Computed values

Formula & Space group & System & Functional & Remark & Result & observed \\
\hline
Mg$_{6}$AgGa$_{2}$ & P-62m & - & r²SCAN & doubtful: the k-mesh, or the interpolation on it, may be too coarse & unit-cell edge length a 7.925 Å; lattice constant c 3.239 Å & - \\
Sc3C2 & R-3c & - & OFR2 & - & atomic volume 15.1 Å³/atom & - \\
IrPdCuAl & F-43m & -1% [110] uniaxial strain & HSE06 & - & wavenumber of the lowest-lying optical phonon at the Brillouin zone centre (negative if imaginary) 157.9 1/cm & - \\
Pd$_{3}$Ga$_{2}$ & I4/mmm & - & PBEsol & - & compression modulus 170 GPa & - \\
YMnFeGe$_{2}$ & I-4m2 & - & PBEsol+SOC & doubtful: the result may owe much to the strain of another method's geometry & magnetization M 0.80 Bohr magnetons per atom & - \\
CaZrHf$_{2}$O$_{7}$ & C2 & (001) in-plane biaxial strain of +2% & revM06 & - & computed E$_{g}$ 7.57 eV & - \\
GeSbSe$_{3}$ & R3m & - & SCAN+rVV10 & - & D(E) averaged from about 0.2 eV below to about 0.2 eV above E$_{F}$ 0.525 states/eV per atom & - \\
MgCu$_{2}$SiS$_{4}$ & I-42m & - & PET-OMAD-S (machine-learned potential) & - & wavenumber of the lowest-lying optical phonon at the Brillouin zone centre (negative if imaginary) 85.68 1/cm; direction-averaged lattice contribution to the thermal conductivity at room temperature 4.966 W/m-K; lattice thermal conductivity perpendicular to the c axis at room temperature 5.287 W/m-K; c-axis component of the lattice thermal conductivity tensor at room temperature 4.323 W/m-K; Tr(κ$_{L}$)/3 at room temperature with zero isotopic mass variance 5.004 W/m-K & - \\
VPbO$_{2}$ & R-3m & +3% strain along [1-100], no Poisson relaxation & PBEsol & doubtful & ΔE vs. the undeformed cell 3.721 meV/atom & - \\
TiV$_{2}$C & Cmcm & - & HSE06 & - & wavenumber of the lowest-lying optical phonon at the Brillouin zone centre (negative if imaginary) 190.2 1/cm & - \\
MgCd3S3Se & P3m1 & -1.2% biaxial strain in the (0001) plane & HSE06 & - & computed smallest valence-to-conduction band gap at the same k-point 1.989 eV & - \\
Pb$_{3}$Zn$_{2}$Te$_{5}$ & R3m & - & r²SCAN+rVV10 & - & atomic volume 32.6 Å³/atom & - \\
ZrSn$_{2}$O$_{6}$ & P-31m & at the lattice parameters of ZrGe$_{2}$O$_{6}$ & rigid-ion Morse (force field) & - & wavenumber of the lowest-lying optical phonon at the Brillouin zone centre (negative if imaginary) 127.2 1/cm & - \\
ordered MoTe$_{0.5}$Se$_{1.5}$ & C2/m & - & HSE06+D3(BJ) & doubtful & m$_{e}$* 0.48 m_e & - \\
ordered PbSnS$_{0.5}$Se$_{1.5}$ & Pmm2 & +0.75% [010] uniaxial strain & BEEF-vdW & - & wavenumber of the lowest-lying optical phonon at the Brillouin zone centre (negative if imaginary) -96.00 1/cm & - \\
ScRhPtAu & Pmmm & - & LDA & doubtful: it includes the strain energy of another functional's geometry & heat of formation -0.81 eV/atom & - \\
MoSi2-type Au2Al & I4/mmm & +1.6% uniaxial strain along [110] & r²SCAN & without LO-TO splitting & highest-frequency Γ mode without LO–TO splitting 202 1/cm & - \\
Bi$_{3}$AlTe$_{6}$ & R3m & - & rVV10 & - & D(E) averaged from about 0.2 eV below to about 0.2 eV above E$_{F}$ 0.042 states/eV per atom & - \\
NaO$_{3}$ & P2$_{1}$ & - & optB88-vdW & - & computed E$_{g}$ 0.00 eV & - \\
InSeF & P6$_{3}$mc & - & LDA & - & atomic volume 18.1 Å³/atom & - \\
Au$_{3}$VTe$_{4}$ & P-43m & at the lattice parameters of Ag$_{3}$VTe$_{4}$ & r²SCAN & - & computed E$_{g}$ 0.54 eV & - \\
CuGe$_{2}$P$_{3}$ & Imm2 & - & HSE06 & doubtful & computed smallest valence-to-conduction band gap at the same k-point 0.593 eV & CuGe2P3 (E1, F-43m): optical gap 0.9 eV (powder, 300 K, diffuse reflection) \\
BaHgBiH & P4/nmm & - & PBEsol+D3(BJ) & doubtful: it includes the strain energy of another functional's geometry & heat of formation -0.53 eV/atom & - \\
CuCoPd$_{2}$As$_{2}$ & P-4m2 & - & r²SCAN & - & computed E$_{g}$ 0.00 eV & - \\